crystal, space group, case, theory, energy of formation [eV/atom]
ordered In0.5Ga0.5S0.5Se0.5, "Cm, #8", "2D sheet, 1 monolayer", PBE+D3(BJ), -0.52
ordered PtGe0.5Si0.5, "Pmn21, #31", -, PBE, -0.56
ordered In0.75Ga0.25P0.25Sb0.75, "Cm, #8", -, PBEsol, -0.06
InGaSbP, I212121, -, PBEsol, -0.15